Calculated properties

Compound  System  Method  Remark  Minimum removal energy over the sites sampled, any ligands coming from the surface [eV]
monolayer H-terminated Ge(110) (one H per top Ge atom) after adsorbing 4.4 HCl molecules per nm²  removal of one surface atom as GeCl2(g), 1.36 nm² cell  RPBE//r2SCAN+rVV10  not checked against measurements; a rebuilt layer, which a real surface needn't reach; an upper bound  -0.05